Relaxed structures from a DFT study of Fe on Si's site at the C core of the 90° Shockley partial in SiC (F-43m)

They can include metastable forms and reference structures, such as a clean host or a free molecule. Learned potentials proposed many of the starting structures, and made any amorphous part.

The defect in the dipole's cell (C288FeSi287, charge -1, net moment 3 μB), relaxed in r2SCAN:
576
Lattice="15.0888 -15.1411 0.0158 16.9147 15.1411 -0.0209 0 0 12.3218" pbc="T T T"
C 8.447 -7.869 0.013
Si 15.61 -7.253 0.006
C 15.644 -5.363 0.006
C 20.923 -5.393 0.006
Si 22.696 -4.797 0.021
Si 6.599 -4.693 0.01
Si 17.432 -4.736 0.005
C 22.742 -2.927 0.02
C 27.828 -2.905 0.008
C 6.522 -2.801 0.005
C 12.195 -2.82 0.001
C 17.537 -2.848 0.003
Si 2.87 -2.196 0.01
Si 14.035 -2.195 0.004
Si 19.341 -2.227 -0.001
C 2.611 -0.308 0.032
C 14.295 -0.312 0.005
Si 0.805 0.322 0.004
Si 6.049 0.361 0.016
C 16.283 2.211 0.001
C 27.278 2.179 -0.002
Si 18.092 2.838 0
Si 12.827 2.9 0.001
C 18.159 4.731 0.003
C 23.562 4.689 0.021
C 12.869 4.765 0.006
Si 19.96 5.347 0.009
Si 25.36 5.342 0.004
Si 14.632 5.379 0.004
C 9.339 7.24 -0.002
C 14.636 7.257 0.006
C 19.97 7.25 0.003
Si 11.101 7.857 0.02
Si 16.401 7.888 0
Si 21.759 7.886 0.006
C 11.074 9.719 0.047
C 16.36 9.776 -0.005
C 21.73 9.791 -0.005
Si 12.816 10.365 0.006
Si 18.125 10.409 -0.008
C 18.026 12.299 -0.016
Si 14.455 12.914 -0.018
Si 10.915 0.502 0.139
Si 23.592 2.741 0.088
Si 24.497 -2.312 0.158
C 25.042 -0.495 0.487
Si 8.814 0.505 1.166
C 26.519 -0.474 1.3
C 9.409 -2.728 1.448
C 13.053 -12.93 1.543
Si 14.813 -12.294 1.548
C 14.74 -10.405 1.547
C 20.031 -10.37 1.53
Si 11.143 -9.783 1.549
Si 16.506 -9.773 1.547
C 11.141 -7.869 1.545
C 16.49 -7.888 1.545
C 21.775 -7.887 1.539
Si 18.26 -7.256 1.545
Si 12.935 -7.245 1.547
C 18.286 -5.38 1.545
C 7.55 -5.292 1.546
C 12.969 -5.345 1.547
Si 20.06 -4.767 1.548
Si 9.367 -4.657 1.507
Si 14.774 -4.727 1.547
C 20.134 -2.898 1.542
C 14.879 -2.835 1.549
Si 16.699 -2.204 1.541
Si 11.339 -2.148 1.527
C 22.187 -0.481 1.507
C 16.94 -0.319 1.529
Si 18.777 0.303 1.504
Si 30.159 0.317 1.51
C 3.261 2.228 1.532
C 13.65 2.221 1.542
C 18.973 2.194 1.531
C 8.45 2.318 1.466
Si 15.431 2.85 1.542
Si 20.823 2.786 1.538
Si 26.281 2.775 1.548
Si 4.983 2.902 1.516
Si 10.202 2.947 1.525
C 15.498 4.737 1.543
C 20.858 4.701 1.544
C 26.275 4.709 1.535
C 10.221 4.795 1.539
Si 6.698 5.399 1.508
Si 11.99 5.383 1.545
Si 17.28 5.366 1.542
C 17.292 7.259 1.541
C 22.671 7.254 1.547
Si 13.745 7.877 1.546
Si 19.074 7.888 1.54
C 13.708 9.754 1.546
C 19.04 9.786 1.535
Si 15.456 10.399 1.535
Si 20.819 10.43 1.534
C 15.362 12.284 1.521
Si 17.101 12.931 1.522
C 16.878 14.823 1.517
Si 23.545 -7.294 1.552
Si 7.547 -7.227 1.557
C 23.535 -5.449 1.562
Si 25.277 -4.822 1.624
C 3.821 -2.813 1.554
Si 21.911 -2.31 1.561
Si 26.926 -2.313 1.551
Si 5.607 -2.144 1.567
C 5.334 -0.257 1.613
C 11.757 -0.297 1.59
Si 3.477 0.343 1.563
Si 13.503 0.33 1.56
C 24.493 2.186 1.635
Si 22.67 5.321 1.566
C 11.988 7.245 1.555
C 25.232 -2.979 1.711
Fe 24.045 0.165 1.984
C 9.093 -0.275 2.893
Si 8.6 -2.102 3.021
C 29.258 -0.33 3.007
Si 21.394 0.237 3.024
Si 27.365 0.283 2.961
Si 7.579 2.946 3.015
C 7.581 4.799 3.043
C 15.715 -12.926 3.087
Si 17.464 -12.287 3.091
C 12.057 -10.414 3.087
C 17.396 -10.404 3.087
Si 13.836 -9.78 3.087
Si 19.15 -9.763 3.081
C 8.446 -7.874 3.095
C 13.826 -7.884 3.086
C 19.131 -7.894 3.084
Si 15.608 -7.256 3.085
Si 20.895 -7.278 3.082
Si 10.239 -7.224 3.082
C 15.644 -5.367 3.085
C 20.899 -5.426 3.089
C 10.258 -5.296 3.07
Si 22.666 -4.846 3.1
Si 12.082 -4.7 3.087
Si 17.43 -4.738 3.084
Si 6.651 -4.636 3.092
C 22.657 -3.03 3.107
C 17.531 -2.852 3.082
C 27.832 -2.893 3.093
C 12.164 -2.802 3.097
C 6.644 -2.667 3.091
Si 2.862 -2.198 3.087
Si 14.025 -2.189 3.091
Si 19.326 -2.23 3.078
C 2.619 -0.307 3.086
C 14.298 -0.307 3.112
C 19.559 -0.345 3.056
Si 0.817 0.323 3.068
Si 10.866 0.348 3.092
Si 16.11 0.322 3.086
C 21.69 2.138 3.091
C 11.017 2.238 3.06
C 16.291 2.211 3.079
C 27.252 2.179 3.061
C 5.823 2.35 3.068
Si 18.099 2.835 3.073
Si 29.033 2.824 3.059
Si 12.793 2.856 3.077
C 12.848 4.736 3.083
C 18.165 4.732 3.078
C 23.558 4.681 3.127
Si 19.967 5.35 3.081
Si 25.359 5.334 3.08
Si 9.344 5.399 3.074
Si 14.621 5.364 3.082
C 14.628 7.246 3.084
C 9.338 7.25 3.083
C 19.98 7.261 3.079
Si 11.104 7.853 3.099
Si 16.396 7.883 3.08
Si 21.775 7.903 3.083
C 11.084 9.704 3.123
C 16.357 9.771 3.074
C 21.762 9.83 3.074
Si 12.816 10.367 3.089
Si 18.121 10.406 3.072
C 18.021 12.296 3.062
Si 14.449 12.923 3.05
Si 6.013 0.5 3.215
Si 23.582 2.723 3.15
Si 24.317 -2.291 3.278
C 23.733 -0.55 3.939
Si 8.106 0.51 4.251
C 22.233 -0.516 4.485
C 26.706 -0.378 4.545
C 8.44 2.319 4.55
C 13.041 -12.935 4.62
Si 14.808 -12.3 4.626
C 14.736 -10.409 4.628
C 20.03 -10.367 4.631
Si 11.151 -9.778 4.627
Si 16.504 -9.776 4.627
C 11.142 -7.868 4.622
C 16.488 -7.89 4.626
C 21.778 -7.885 4.623
Si 18.257 -7.259 4.624
Si 23.547 -7.285 4.639
Si 7.544 -7.23 4.634
Si 12.936 -7.246 4.624
C 18.281 -5.383 4.626
C 23.543 -5.435 4.648
C 7.549 -5.297 4.632
C 12.971 -5.35 4.622
Si 20.054 -4.775 4.626
Si 9.364 -4.66 4.622
Si 14.774 -4.729 4.624
C 20.116 -2.909 4.63
C 3.804 -2.832 4.622
C 14.883 -2.841 4.625
C 9.401 -2.731 4.619
Si 21.882 -2.341 4.63
Si 26.944 -2.268 4.626
Si 16.698 -2.206 4.622
Si 5.572 -2.145 4.627
C 16.94 -0.321 4.621
Si 3.416 0.334 4.645
Si 13.439 0.341 4.648
Si 18.751 0.307 4.6
Si 30.142 0.312 4.565
C 3.254 2.228 4.621
C 13.639 2.222 4.621
C 18.96 2.199 4.616
Si 15.429 2.846 4.617
Si 20.797 2.804 4.613
Si 26.339 2.81 4.634
Si 4.979 2.908 4.62
Si 10.196 2.901 4.599
C 15.496 4.735 4.621
C 20.848 4.712 4.625
C 26.284 4.718 4.619
C 10.217 4.766 4.609
Si 22.657 5.335 4.641
Si 6.7 5.398 4.594
Si 11.985 5.373 4.625
Si 17.28 5.362 4.619
C 11.985 7.238 4.636
C 17.29 7.254 4.619
C 22.666 7.26 4.629
Si 13.745 7.871 4.625
Si 19.072 7.883 4.618
C 13.711 9.746 4.623
C 19.035 9.779 4.611
Si 15.456 10.399 4.612
Si 20.813 10.421 4.612
C 15.361 12.288 4.596
Si 17.102 12.932 4.598
C 16.883 14.825 4.58
Si 25.296 -4.819 4.678
C 25.272 -2.974 4.728
Si 11.295 -2.152 4.651
C 5.161 -0.283 4.681
C 11.576 -0.268 4.695
C 24.568 2.149 4.749
Si 24.96 0.26 4.997
C 7.824 -0.283 5.961
Si 8.318 -2.137 6.093
C 19.61 -0.343 6.118
C 29.355 -0.337 6.121
Si 21.477 0.246 6.071
Si 27.556 0.264 6.077
C 21.689 2.151 6.145
C 5.875 2.255 6.144
Si 7.589 2.933 6.102
C 7.58 4.787 6.128
Si 9.346 5.386 6.148
C 18.026 12.298 6.143
Si 14.463 12.91 6.139
C 15.71 -12.927 6.168
Si 17.458 -12.286 6.171
C 12.056 -10.412 6.169
C 17.396 -10.399 6.168
Si 13.837 -9.778 6.169
Si 19.149 -9.745 6.163
C 8.443 -7.877 6.176
C 13.823 -7.882 6.167
C 19.137 -7.873 6.164
Si 15.608 -7.255 6.167
Si 20.907 -7.257 6.163
Si 10.241 -7.238 6.163
C 15.642 -5.365 6.167
C 20.927 -5.386 6.169
C 10.271 -5.325 6.15
Si 22.701 -4.787 6.185
Si 6.599 -4.693 6.17
Si 12.089 -4.714 6.162
Si 17.43 -4.736 6.166
C 22.752 -2.907 6.191
C 27.839 -2.913 6.163
C 6.522 -2.802 6.166
C 12.193 -2.822 6.162
C 17.529 -2.849 6.166
Si 2.87 -2.196 6.17
Si 14.033 -2.196 6.164
Si 19.327 -2.225 6.159
C 2.612 -0.309 6.191
C 14.295 -0.313 6.165
Si 0.807 0.321 6.161
Si 16.097 0.321 6.153
Si 6.048 0.36 6.177
C 16.283 2.21 6.16
C 27.271 2.161 6.163
C 11.074 2.346 6.154
Si 18.091 2.837 6.155
Si 23.545 2.755 6.222
Si 29.043 2.83 6.152
Si 12.828 2.899 6.161
C 18.158 4.731 6.161
C 23.55 4.685 6.188
C 12.869 4.765 6.166
Si 19.958 5.348 6.163
Si 25.352 5.332 6.161
Si 14.632 5.378 6.163
C 9.341 7.238 6.159
C 14.636 7.257 6.165
C 19.969 7.25 6.162
Si 11.103 7.854 6.179
Si 16.401 7.887 6.159
Si 21.758 7.887 6.165
C 11.078 9.715 6.204
C 16.36 9.775 6.154
C 21.729 9.791 6.156
Si 12.821 10.36 6.163
Si 18.125 10.408 6.151
Si 24.521 -2.308 6.316
Si 10.916 0.501 6.299
C 25.078 -0.491 6.8
Si 8.815 0.505 7.326
C 26.601 -0.489 7.488
C 9.409 -2.73 7.609
C 8.45 2.318 7.627
C 13.056 -12.933 7.704
Si 14.815 -12.295 7.709
C 14.74 -10.405 7.708
C 20.032 -10.37 7.691
Si 11.131 -9.802 7.71
Si 16.507 -9.772 7.708
C 11.131 -7.883 7.706
C 16.492 -7.885 7.706
C 21.777 -7.886 7.699
Si 12.93 -7.252 7.708
Si 18.262 -7.252 7.705
Si 23.547 -7.295 7.712
Si 7.545 -7.229 7.718
C 23.542 -5.45 7.721
C 12.965 -5.351 7.708
C 18.291 -5.372 7.706
C 7.549 -5.293 7.707
Si 20.067 -4.756 7.708
Si 9.366 -4.659 7.668
Si 14.771 -4.729 7.708
C 20.146 -2.873 7.704
C 3.821 -2.813 7.715
C 14.875 -2.837 7.711
Si 21.923 -2.276 7.717
Si 26.962 -2.328 7.715
Si 16.693 -2.205 7.704
Si 5.606 -2.144 7.728
Si 11.338 -2.149 7.688
C 22.163 -0.386 7.66
C 16.93 -0.319 7.694
Si 3.477 0.342 7.724
Si 13.503 0.329 7.721
Si 18.755 0.308 7.669
Si 30.172 0.313 7.667
C 3.261 2.228 7.693
C 13.651 2.221 7.703
C 18.963 2.197 7.694
Si 26.268 2.728 7.708
Si 15.432 2.849 7.703
Si 20.802 2.8 7.699
Si 4.983 2.902 7.677
Si 10.202 2.946 7.686
C 15.498 4.737 7.704
C 20.85 4.708 7.706
C 26.246 4.671 7.697
C 10.222 4.793 7.699
Si 22.658 5.329 7.726
Si 6.698 5.4 7.669
Si 11.991 5.382 7.705
Si 17.281 5.365 7.703
C 11.989 7.243 7.716
C 17.291 7.258 7.701
C 22.668 7.256 7.708
Si 13.747 7.875 7.707
Si 19.073 7.887 7.701
C 13.711 9.751 7.707
C 19.039 9.786 7.696
Si 15.459 10.396 7.695
Si 20.819 10.431 7.694
C 15.366 12.282 7.682
Si 17.104 12.93 7.682
C 16.886 14.822 7.675
Si 25.289 -4.834 7.781
C 5.333 -0.257 7.773
C 11.758 -0.298 7.751
C 24.383 2.112 7.815
C 25.26 -2.994 7.866
Si 23.912 0.233 8.034
C 9.092 -0.275 9.054
Si 27.413 0.27 9.114
C 15.716 -12.926 9.248
C 12.054 -10.417 9.247
C 17.397 -10.403 9.247
Si 13.836 -9.78 9.247
Si 19.151 -9.762 9.242
C 13.825 -7.885 9.246
C 19.132 -7.891 9.244
Si 15.609 -7.256 9.246
Si 20.896 -7.277 9.242
Si 10.237 -7.228 9.244
C 15.645 -5.366 9.246
C 20.902 -5.421 9.247
C 10.256 -5.298 9.231
Si 12.08 -4.702 9.248
Si 17.432 -4.736 9.245
C 17.533 -2.849 9.244
Si 2.862 -2.198 9.249
Si 19.326 -2.226 9.242
Si 8.6 -2.102 9.182
C 2.619 -0.307 9.248
C 19.547 -0.338 9.224
C 29.285 -0.333 9.168
Si 0.817 0.323 9.231
Si 21.346 0.263 9.195
C 11.017 2.238 9.221
C 16.29 2.212 9.243
C 27.251 2.17 9.218
C 5.823 2.35 9.229
Si 18.097 2.837 9.241
Si 29.035 2.823 9.217
Si 7.579 2.946 9.175
Si 12.793 2.856 9.238
C 12.848 4.736 9.245
C 18.164 4.733 9.242
C 7.581 4.798 9.203
Si 25.354 5.331 9.245
Si 9.344 5.398 9.234
Si 14.621 5.364 9.244
Si 19.964 5.352 9.248
C 9.339 7.248 9.243
C 14.628 7.246 9.246
C 19.979 7.262 9.242
Si 16.396 7.882 9.242
Si 21.773 7.905 9.245
C 16.357 9.771 9.237
C 21.761 9.831 9.235
Si 18.121 10.406 9.234
C 18.021 12.296 9.224
Si 14.46 12.919 9.215
Si 17.465 -12.287 9.252
C 8.443 -7.878 9.255
Si 22.669 -4.849 9.253
Si 6.651 -4.635 9.253
C 22.673 -3.025 9.25
C 27.845 -2.903 9.262
C 12.163 -2.803 9.258
C 6.643 -2.667 9.251
Si 14.024 -2.19 9.254
C 14.296 -0.307 9.276
Si 10.866 0.348 9.253
Si 16.107 0.323 9.253
C 21.665 2.153 9.263
Si 23.54 2.762 9.346
C 23.549 4.688 9.286
Si 11.107 7.848 9.261
C 11.089 9.698 9.286
Si 12.822 10.361 9.254
Si 24.355 -2.349 9.417
Si 6.012 0.499 9.376
C 23.844 -0.517 9.873
Si 8.106 0.51 10.411
C 22.315 -0.512 10.574
C 26.742 -0.37 10.687
Si 30.144 0.312 10.733
C 8.439 2.319 10.71
C 16.883 14.825 10.746
C 13.042 -12.934 10.779
Si 14.809 -12.3 10.786
C 14.738 -10.408 10.788
C 20.03 -10.367 10.791
Si 11.153 -9.776 10.788
Si 16.505 -9.775 10.787
C 11.143 -7.866 10.782
C 16.489 -7.888 10.787
C 21.778 -7.886 10.782
Si 18.259 -7.257 10.784
Si 23.547 -7.287 10.798
Si 7.545 -7.228 10.796
Si 12.937 -7.245 10.785
C 18.286 -5.379 10.786
C 23.542 -5.438 10.804
C 7.549 -5.296 10.792
C 12.972 -5.349 10.783
Si 20.06 -4.771 10.786
Si 25.296 -4.824 10.84
Si 9.364 -4.66 10.783
Si 14.776 -4.728 10.786
C 20.132 -2.899 10.783
C 3.804 -2.831 10.783
C 14.885 -2.84 10.786
C 9.401 -2.731 10.78
Si 21.906 -2.338 10.776
Si 26.946 -2.264 10.787
Si 11.295 -2.151 10.813
Si 16.7 -2.205 10.786
Si 5.572 -2.145 10.788
C 5.16 -0.283 10.842
C 16.943 -0.32 10.787
Si 3.415 0.334 10.807
Si 13.438 0.341 10.811
Si 18.756 0.309 10.777
C 3.254 2.228 10.782
C 13.639 2.223 10.783
C 18.96 2.201 10.785
Si 15.428 2.847 10.781
Si 20.798 2.805 10.799
Si 26.345 2.815 10.791
Si 4.979 2.907 10.78
Si 10.196 2.901 10.76
C 15.496 4.735 10.784
C 20.849 4.713 10.793
C 26.286 4.721 10.778
C 10.217 4.766 10.77
Si 22.657 5.34 10.813
Si 6.7 5.397 10.754
Si 11.985 5.372 10.787
Si 17.28 5.363 10.783
C 11.986 7.237 10.799
C 17.29 7.255 10.781
C 22.666 7.263 10.789
Si 13.745 7.871 10.789
Si 19.072 7.883 10.782
C 13.711 9.745 10.79
C 19.035 9.779 10.774
Si 15.457 10.399 10.777
Si 20.813 10.421 10.774
C 15.362 12.289 10.764
Si 17.103 12.932 10.763
C 25.269 -2.977 10.89
C 11.575 -0.267 10.856
C 24.568 2.153 10.881
Si 24.988 0.274 11.071
C 7.824 -0.283 12.122
Si 21.571 0.231 12.248
Si 27.538 0.284 12.238
C 15.709 -12.926 12.33
Si 17.457 -12.286 12.332
C 12.062 -10.404 12.329
C 17.395 -10.4 12.329
Si 13.84 -9.774 12.329
Si 19.148 -9.746 12.323
C 13.826 -7.879 12.327
C 19.136 -7.875 12.325
Si 20.905 -7.26 12.323
Si 10.244 -7.233 12.324
C 10.273 -5.32 12.311
Si 12.091 -4.711 12.323
Si 8.318 -2.136 12.254
C 19.648 -0.347 12.274
C 29.341 -0.333 12.289
Si 16.099 0.322 12.317
C 21.723 2.138 12.313
C 5.875 2.255 12.305
C 11.073 2.346 12.315
Si 29.046 2.838 12.31
Si 7.589 2.933 12.263
C 7.58 4.787 12.289
Si 9.345 5.387 12.309
